First-principles data

O4SiZr (space group I41/amd, no. 141), Li-for-Zr substitution (LiZr), site fraction 1/6 / GGA-PBEsol / net magnetic moment of the simulation cell (spin only) 2.999 Bohr magnetons / maximum local spin moment 0.268 Bohr magnetons
BiBr (space group P-1, no. 2), Sn-for-Bi substitution (SnBi) (site 3 of 4), site fraction 1/16 / rVV10 (remark: doubtful) / net magnetic moment of the simulation cell (spin only) 0.333 Bohr magnetons / maximum local spin moment 0.071 Bohr magnetons
Ca2MgO3 (space group P-3m1, no. 164), P-for-O substitution (PO) (next to 3 Ca and 3 Mg), site fraction 1/12 / GGA-PBEsol / net magnetic moment of the simulation cell (spin only) 1 Bohr magnetons / maximum local spin moment 0.394 Bohr magnetons
BCa3O3P (space group P63/mmc, no. 194), Ge-for-B substitution (GeB), site fraction 1/6 / GGA-PBEsol / net magnetic moment of the simulation cell (spin only) 1 Bohr magnetons / maximum local spin moment 0.119 Bohr magnetons
BaNiO3 (space group P63mc, no. 186), Re-for-Ni substitution (ReNi), site fraction 1/6 / PBEsol+U / net magnetic moment of the simulation cell (spin only) 3.001 Bohr magnetons / maximum local spin moment 1.578 Bohr magnetons
Tl2AlF5 (space group Cmcm), Zn substituting for Tl, 1 in 8 / LDA / net magnetic moment of the simulation cell (spin only) 1 Bohr magnetons / maximum local spin moment 0.735 Bohr magnetons
Co3FeMgO8 (space group R-3m, no. 166), neutral vacancy on the O sublattice (VO) (3-fold site), calculated in a cell of 26 atoms / HSE / net magnetic moment of the simulation cell (spin only) 7.161 Bohr magnetons / maximum local spin moment 3.918 Bohr magnetons
Bi2Ge2STe4 (space group R3m, no. 160), neutral vacancy on the Ge sublattice (VGe) (next to 3 Te), calculated in a cell of 36 atoms / r2SCAN+rVV10 (remark: doubtful) / net magnetic moment of the simulation cell (spin only) 0.222 Bohr magnetons / maximum local spin moment 0.066 Bohr magnetons
Ba3MoO9Y2 (space group P-3m1, no. 164), neutral vacancy on the Ba sublattice (VBa) (site 1 of 2), calculated in a cell of 30 atoms / GGA-PBEsol / net magnetic moment of the simulation cell (spin only) 2 Bohr magnetons / maximum local spin moment 0.320 Bohr magnetons
KLa2O6Ta (space group R3, no. 146), neutral Ta antisite on the La site (TaLa) (site 2 of 2), calculated in a cell of 30 atoms / GGA-PBEsol (remark: doubtful) / net magnetic moment of the simulation cell (spin only) 0.500 Bohr magnetons / maximum local spin moment 0.103 Bohr magnetons
BrIN2Sr4 (space group R-3m, no. 166), neutral vacancy on the Sr sublattice (VSr) (site 1 of 2), calculated in a cell of 32 atoms / LDA (remark: doubtful: the moment doesn't fit the electron count, so bands are partly filled on this k-mesh) / net magnetic moment of the simulation cell (spin only) 1.784 Bohr magnetons / maximum local spin moment 0.515 Bohr magnetons
AsMgNaO4 (space group I-4, no. 82), Ge-for-As substitution (GeAs), site fraction 1/5 / Hartree-Fock / net magnetic moment of the simulation cell (spin only) 1 Bohr magnetons
CdIn2S2Se2 (space group C2, no. 5), neutral vacancy on the In sublattice (VIn) (site 1 of 2), calculated in a cell of 35 atoms / SCAN+rVV10 / net magnetic moment of the simulation cell (spin only) 1 Bohr magnetons / maximum local spin moment 0.180 Bohr magnetons
rock-salt PbSe (space group Fm-3m), Pt substituting for Pb, 6.25% Pt / SCAN (remark: doubtful) / net magnetic moment of the simulation cell (spin only) 2 Bohr magnetons / maximum local spin moment 0.820 Bohr magnetons
Cl6RbRu (space group R-3m, no. 166), Br-for-Cl substitution (BrCl), site fraction 1/24 / r²SCAN / net magnetic moment of the simulation cell (spin only) 0.000 Bohr magnetons / maximum local spin moment 1.900 Bohr magnetons
Al4MgO8Zn (space group R3m, no. 160), neutral vacancy on the Mg sublattice (VMg), calculated in a cell of 56 atoms / GGA-PBEsol / net magnetic moment of the simulation cell (spin only) 2 Bohr magnetons / maximum local spin moment 0.275 Bohr magnetons